Simulation summary

formula	case	functional	remark	initial-state contribution to the O 1s binding energy shift from the average over O atoms in the defect-free film [eV]	O 1s BE shift (initial state only, same atom, defective minus pristine) [eV]
amorphous-phase Ga$_2$O$_3$	O atom (neighbours Ga at 1.75 Å (which has 3 O), Ga at 1.81 Å (4 O); 2.66 Å from the defect) at an O vacancy (charge +2; the missing O was bonded to 3 Ga; nearest metals Ga at 2.4 Å, Ga at 2.5 Å, Ga at 2.7 Å, Ga at 3.1 Å and Ga at 3.7 Å)	r²SCAN	not checked against measurements; a learned potential made the glass; includes a lasting rearrangement of the glass; without the cell's charged background, about 0.2 eV higher per unit of positive charge; with the core hole its sign may differ	-0.54	-0.87
In-Ga-Zn oxide (amorphous, 3:1:2 metal atomic ratio)	O atom (bonded to 3 In and 1 Ga; 3.90 Å from the defect) at interstitial H (charge -1; as a hydroxyl; nearest metals Ga at 2.6 Å, In at 2.7 Å, In at 2.7 Å, Zn at 2.8 Å and Zn at 2.8 Å)	r²SCAN	not checked against measurements; a learned potential made the glass; metals trap two of the electrons, and in HSE06 such forms are almost never as stable as charge +1; includes a lasting rearrangement of the glass; without the cell's charged background, about 0.2 eV higher per unit of positive charge; with the core hole its sign may differ	-0.18	-0.20
amorphous In-Zn mixed oxide with a molar In-to-Zn ratio of 1:1	O atom (bonded to 3 In and 1 Zn; 3.64 Å from the defect) at an O vacancy with one H 2.3 Å away (charge -1; as H on metal; the missing O was bonded to 1 In and 3 Zn; the metals nearest to the vacant site are In at 1.9 Å, Zn at 2.0 Å, Zn at 2.2 Å, Zn at 2.2 Å and In at 3.0 Å)	r²SCAN	not checked against measurements; a learned potential made the glass; it may ionize in a larger cell; metals trap two of the electrons, and in HSE06 such forms are almost never as stable as charge +1; without the cell's charged background, about 0.2 eV higher per unit of positive charge; with the core hole its sign may differ	-0.23	-0.09
In-Ga-Zn oxide (amorphous, 1:3:2 metal atomic ratio)	O atom (bonded to 1 In, 1 Ga and 1 Zn; 3.61 Å from the defect) at an O vacancy (charge +2; the missing O was bonded to 3 Ga and 1 Zn; nearest metals Ga at 2.1 Å, Ga at 2.3 Å, Ga at 2.3 Å, Zn at 2.4 Å and Ga at 3.0 Å)	r²SCAN	not checked against measurements; a learned potential made the glass; without the cell's charged background, about 0.2 eV higher per unit of positive charge; with the core hole its sign may differ	-0.16	0.41
In-Ga-Zn oxide (amorphous, 1:3:6 metal atomic ratio)	O atom (bonded to 1 Ga and 3 Zn; 2.78 Å from the defect) at interstitial H (charge -1; as H on metal; nearest metals Zn at 1.7 Å, Ga at 1.9 Å, Zn at 2.1 Å, Ga at 2.4 Å and Zn at 2.9 Å)	r²SCAN	not checked against measurements; a learned potential made the glass; usually not the lowest form at this charge; without the cell's charged background, about 0.2 eV higher per unit of positive charge; with the core hole its sign may differ	0.56	0.16
In-Ga-Zn oxide (amorphous, 2:1:3 metal atomic ratio)	O atom (bonded to 1 In, 1 Ga and 2 Zn; 3.50 Å from the defect) at two interstitial H from a split H2 (charge 0; as one H on metal and a hydroxyl; the metals nearest to either H are Zn at 1.7 Å, Zn at 1.8 Å, Zn at 2.2 Å, In at 2.6 Å and In at 2.8 Å)	r²SCAN	not checked against measurements; a learned potential made the glass; with the core hole its sign may differ	-0.04	-0.02
amorphous In-Zn mixed oxide with a molar In-to-Zn ratio of 1:2	O atom (bonded to 1 In and 3 Zn; 3.25 Å from the defect) at an O vacancy with two H 4.3 Å away (charge 0; as two H on metals; the missing O was bonded to 4 In; the metals nearest to the vacant site are In at 2.2 Å, In at 2.7 Å, In at 2.7 Å, In at 2.9 Å and Zn at 3.0 Å)	r²SCAN	not checked against measurements; a learned potential made the glass; includes a lasting rearrangement of the glass; with the core hole its sign may differ	0.29	-0.03
amorphous In-Ga mixed oxide with a molar In-to-Ga ratio of 1:5	O atom (bonded to 3 Ga; 3.58 Å from the defect) at an O vacancy (charge +2; the missing O was bonded to 1 In and 2 Ga; nearest metals In at 2.3 Å, Ga at 2.5 Å, Ga at 2.9 Å, Ga at 3.1 Å and Ga at 3.3 Å)	r²SCAN	not checked against measurements; a learned potential made the glass; includes a lasting rearrangement of the glass; without the cell's charged background, about 0.2 eV higher per unit of positive charge; with the core hole its sign may differ	0.10	-0.53
In-Ga-Zn oxide (amorphous, 3:2:1 metal atomic ratio)	O atom (bonded to 2 In, 1 Ga and 1 Zn; to 2 In and 1 Ga without the defect; 3.45 Å from the defect) at an O vacancy holding two H (charge 0; as two H on metals; the missing O was bonded to 2 In, 1 Ga and 1 Zn; nearest metals Zn at 1.7 Å, Ga at 2.0 Å, In at 2.8 Å, In at 2.8 Å and In at 3.2 Å)	r²SCAN	not checked against measurements; a learned potential made the glass; includes a lasting rearrangement of the glass; with the core hole its sign may differ	0.43	0.07
In-Ga-Zn oxide (amorphous, 1:1:2 metal atomic ratio)	O atom (bonded to 1 Ga and 2 Zn; 3.30 Å from the defect) at an O vacancy with one H 3.4 Å away (charge -1; as H on metal; the missing O was bonded to 1 Ga and 3 Zn; the metals nearest to the vacant site are Zn at 1.5 Å, Ga at 1.6 Å, Zn at 2.8 Å, Zn at 3.3 Å and Zn at 3.4 Å)	r²SCAN	not checked against measurements; a learned potential made the glass; metals trap two of the electrons, and in HSE06 such forms are almost never as stable as charge +1; without the cell's charged background, about 0.2 eV higher per unit of positive charge; with the core hole its sign may differ	-0.48	-0.24
In-Ga-Zn oxide (amorphous, 2:1:1 metal atomic ratio)	O atom (bonded to 2 In, 1 Ga and 1 Zn; 2.83 Å from the defect) at an O vacancy (charge 0; the missing O was bonded to 1 In, 2 Ga and 1 Zn; nearest metals Ga at 1.6 Å, Ga at 1.6 Å, In at 2.2 Å, Zn at 2.4 Å and In at 3.7 Å)	r²SCAN	not checked against measurements; a learned potential made the glass; with the core hole its sign may differ	0.07	0.03
amorphous Ga-Zn mixed oxide with a molar Ga-to-Zn ratio of 1:1	O atom (bonded to 2 Ga and 1 Zn; 3.18 Å from the defect) at interstitial H (charge +1; as a hydroxyl; nearest metals Ga at 2.4 Å, Zn at 2.5 Å, Ga at 2.6 Å, Zn at 3.1 Å and Zn at 3.1 Å)	r²SCAN	not checked against measurements; a learned potential made the glass; includes a lasting rearrangement of the glass; without the cell's charged background, about 0.2 eV higher per unit of positive charge; with the core hole its sign may differ	0.20	0.28
amorphous InGaZnO4 (cooled at 3 K/ps)	O atom (bonded to 3 In and 1 Zn; 3.38 Å from the defect) at an O vacancy (charge 0; the missing O was bonded to 1 In, 1 Ga and 1 Zn; nearest metals Zn at 1.5 Å, In at 1.6 Å, Ga at 2.6 Å, Ga at 3.3 Å and In at 3.7 Å)	r²SCAN	not checked against measurements; a learned potential made the glass; with the core hole its sign may differ	-0.40	-0.42
amorphous In-Zn mixed oxide with a molar In-to-Zn ratio of 2:1	O atom (bonded to 2 In and 2 Zn; 2.79 Å from the defect) at an O vacancy holding one H (charge +1; as H on metal; the missing O was bonded to 3 In and 1 Zn; nearest metals In at 1.9 Å, In at 2.3 Å, In at 2.3 Å, Zn at 2.7 Å and In at 3.3 Å)	r²SCAN	not checked against measurements; a learned potential made the glass; without the cell's charged background, about 0.2 eV higher per unit of positive charge; with the core hole its sign may differ	0.33	0.20
amorphous In-Zn mixed oxide with a molar In-to-Zn ratio of 1:3	O atom (bonded to 1 In and 3 Zn; 2.18 Å from the defect) at an O vacancy holding two H (charge 0; as two H on metals; the missing O was bonded to 1 In and 3 Zn; nearest metals In at 2.0 Å, Zn at 2.1 Å, Zn at 2.1 Å, Zn at 2.3 Å and In at 3.3 Å)	r²SCAN	not checked against measurements; a learned potential made the glass; with the core hole its sign may differ	-0.10	0.49
amorphous In-Ga oxide (In:Ga = 1:2)	O atom (bonded to 1 In and 2 Ga; 3.79 Å from the defect) at interstitial H (charge -1; as a hydroxyl; nearest metals Ga at 2.5 Å, Ga at 2.6 Å, In at 2.9 Å, In at 3.1 Å and Ga at 3.3 Å)	r²SCAN	not checked against measurements; a learned potential made the glass; it may ionize in a larger cell; metals trap two of the electrons, and in HSE06 such forms are almost never as stable as charge +1; without the cell's charged background, about 0.2 eV higher per unit of positive charge; with the core hole its sign may differ	0.31	0.32
In-Ga-Zn oxide (amorphous, 4:1:1 metal atomic ratio)	O atom (bonded to 3 In; 2.97 Å from the defect) at an O vacancy (charge 0; the missing O was bonded to 2 In and 1 Ga; nearest metals Ga at 1.6 Å, In at 1.8 Å, In at 2.5 Å, In at 3.3 Å and In at 3.5 Å)	r²SCAN	not checked against measurements; a learned potential made the glass; with the core hole its sign may differ	-0.19	0.06
amorphous Ga-Zn oxide (Ga:Zn = 5:1)	O atom (bonded to 3 Ga; 2.81 Å from the defect) at an O vacancy holding one H (charge +1; as H on metal; the missing O was bonded to 3 Ga; nearest metals Ga at 1.6 Å, Ga at 1.9 Å, Ga at 2.3 Å, Ga at 3.2 Å and Ga at 3.6 Å)	r²SCAN	not checked against measurements; a learned potential made the glass; includes a lasting rearrangement of the glass; without the cell's charged background, about 0.2 eV higher per unit of positive charge; with the core hole its sign may differ	-0.10	0.12
amorphous In-Ga mixed oxide with a molar In-to-Ga ratio of 2:1	O atom (bonded to 2 In and 1 Ga; 3.05 Å from the defect) at an O vacancy holding two H (charge +2; as one H on metal and a hydroxyl; the missing O was bonded to 4 In; nearest metals In at 2.1 Å, In at 2.2 Å, In at 2.5 Å, In at 2.6 Å and Ga at 3.6 Å)	r²SCAN	not checked against measurements; a learned potential made the glass; without the cell's charged background, about 0.2 eV higher per unit of positive charge; with the core hole its sign may differ	-0.02	0.18
amorphous Ga-Zn mixed oxide with a molar Ga-to-Zn ratio of 1:5	O atom (bonded to 4 Zn; 3.53 Å from the defect) at an O vacancy holding two H (charge +2; as one H on metal and a hydroxyl; the missing O was bonded to 1 Ga and 3 Zn; nearest metals Ga at 1.8 Å, Zn at 1.9 Å, Zn at 2.5 Å, Ga at 3.2 Å and Zn at 3.2 Å)	r²SCAN	not checked against measurements; a learned potential made the glass; without the cell's charged background, about 0.2 eV higher per unit of positive charge; with the core hole its sign may differ	0.27	-0.12
amorphous In-Ga-Zn oxide (In:Ga:Zn = 5:1:3)	O atom (bonded to 2 In and 2 Zn; 3.41 Å from the defect) at an O vacancy holding one H (charge -1; as H on metal; the missing O was bonded to 2 In and 2 Zn; nearest metals In at 1.6 Å, In at 2.0 Å, Zn at 2.1 Å, Zn at 3.2 Å and Zn at 3.5 Å)	r²SCAN	not checked against measurements; a learned potential made the glass; metals trap two of the electrons, and in HSE06 such forms are almost never as stable as charge +1; without the cell's charged background, about 0.2 eV higher per unit of positive charge; with the core hole its sign may differ	0.30	-0.12
amorphous In-Ga mixed oxide with a molar In-to-Ga ratio of 3:1	O atom (bonded to 2 In and 2 Ga; 2.84 Å from the defect) at interstitial H (charge -1; as H on metal; nearest metals Ga at 1.6 Å, In at 2.3 Å, In at 3.0 Å, Ga at 3.4 Å and In at 3.5 Å)	r²SCAN	not checked against measurements; a learned potential made the glass; usually not the lowest form at this charge; includes a lasting rearrangement of the glass; without the cell's charged background, about 0.2 eV higher per unit of positive charge; with the core hole its sign may differ	0.35	0.10
amorphous Ga-Zn oxide (Ga:Zn = 1:2)	O atom (bonded to 1 Ga and 3 Zn; 2.77 Å from the defect) at an O vacancy holding one H (charge -1; as H on metal; the missing O was bonded to 4 Zn; nearest metals Zn at 1.7 Å, Zn at 2.0 Å, Zn at 2.3 Å, Zn at 2.7 Å and Zn at 3.3 Å)	r²SCAN	not checked against measurements; a learned potential made the glass; it may ionize in a larger cell; metals trap two of the electrons, and in HSE06 such forms are almost never as stable as charge +1; includes a lasting rearrangement of the glass; without the cell's charged background, about 0.2 eV higher per unit of positive charge; with the core hole its sign may differ	-0.26	-0.24
In-Ga-Zn oxide (amorphous, 1:4:1 metal atomic ratio)	O atom (bonded to 2 In and 1 Ga; 4.00 Å from the defect) at an O vacancy (charge 0; the missing O was bonded to 3 Ga; nearest metals Ga at 2.2 Å, Ga at 2.3 Å, Ga at 2.3 Å, Zn at 2.8 Å and Ga at 3.1 Å)	r²SCAN	not checked against measurements; a learned potential made the glass; includes a lasting rearrangement of the glass; with the core hole its sign may differ	-0.01	0.14
amorphous In-Zn mixed oxide with a molar In-to-Zn ratio of 1:5	O atom (bonded to 1 In and 3 Zn; 3.36 Å from the defect) at an O vacancy holding two H (charge 0; as two H on metals; the missing O was bonded to 2 In and 2 Zn; nearest metals Zn at 2.1 Å, Zn at 2.1 Å, In at 2.2 Å, In at 2.8 Å and Zn at 3.2 Å)	r²SCAN	not checked against measurements; a learned potential made the glass; with the core hole its sign may differ	-0.28	-0.09
amorphous Ga-Zn mixed oxide with a molar Ga-to-Zn ratio of 2:1	O atom (bonded to 1 Ga and 2 Zn; 2.42 Å from the defect) at interstitial H (charge -1; as H on metal; nearest metals Zn at 1.6 Å, Ga at 1.8 Å, Ga at 2.9 Å, Zn at 3.1 Å and Zn at 3.2 Å)	r²SCAN	not checked against measurements; a learned potential made the glass; usually not the lowest form at this charge; without the cell's charged background, about 0.2 eV higher per unit of positive charge; with the core hole its sign may differ	-0.82	-0.38
amorphous In-Ga-Zn oxide (In:Ga:Zn = 2:3:1)	O atom (bonded to 3 In; 2.60 Å from the defect) at interstitial H (charge -1; as a hydroxyl; nearest metals Ga at 2.3 Å, Zn at 2.5 Å, Zn at 2.8 Å, Ga at 2.9 Å and In at 2.9 Å)	r²SCAN	not checked against measurements; a learned potential made the glass; it may ionize in a larger cell; metals trap two of the electrons, and in HSE06 such forms are almost never as stable as charge +1; without the cell's charged background, about 0.2 eV higher per unit of positive charge; with the core hole its sign may differ	-0.77	-0.05
amorphous In-Zn mixed oxide with a molar In-to-Zn ratio of 5:1	O atom (bonded to 3 In; 1.82 Å from the defect) at interstitial H (charge -1; as a hydroxyl; nearest metals In at 2.5 Å, In at 2.6 Å, In at 2.6 Å, In at 2.8 Å and In at 2.9 Å)	r²SCAN	not checked against measurements; a learned potential made the glass; it may ionize in a larger cell; metals trap two of the electrons, and in HSE06 such forms are almost never as stable as charge +1; without the cell's charged background, about 0.2 eV higher per unit of positive charge; with the core hole its sign may differ	-0.24	0.38